We ran RPBE on rescaled r²SCAN geometries on the F–vacancy complex in W in Im3̄m (remark: not checked against measurements) and found that its log10 of the vacancy concentration per host atom required to trap 50% of the F at 100 °C is -56.2, its log10 of the vacancy concentration per host atom required to trap 50% of the F at 400 °C is -31.7 and its log10 of the vacancy concentration per host atom required to trap 50% of the F at 800 °C is -20.3.